Computed values

Task: estimate the r2SCAN result for PbPdF6 (space group R-3).
Answer: magnetization M 0.0 μB per atom

Q: What does r2SCAN+rVV10 give for K2AgTaS4 (space group Fddd)?
A: The magnetization M is 0.0 μB per atom.

Task: estimate the r2SCANh result for ZnGaAsS (space group R3m).
Answer: magnetization M 0.0 μB per atom

Task: estimate the r2SCAN result for Zr4GeSb3 (space group Pm-3m).
Answer: magnetization M 0.0 μB per atom

Task: estimate the HSE06 result for KBiO2 (space group C2/c).
Answer: magnetization M 0.0 μB per atom

Q: What does r2SCAN give for Li7Mg2 (space group P-31m)?
A: The magnetization M is 0.0 μB per atom.

Task: estimate the r2SCAN result for Ho2RuIr3 (space group P63/mmc) (remark: 4f moments left out).
Answer: magnetization M 0.0 μB per atom

Task: estimate the r2SCAN+rVV10 result for In2Sn3Sb2 (space group Pnnm).
Answer: magnetization M 0.0 μB per atom